First-principles data

According to PET-OMat-S (machine-learned potential), Sr2RuCuZn6 (C2/m) (biaxially strained by +1% in the (001) plane) has a total energy per atom referenced to zero strain of 0.735 meV/atom and an average in-plane stress (tensile positive) of 0.554 GPa.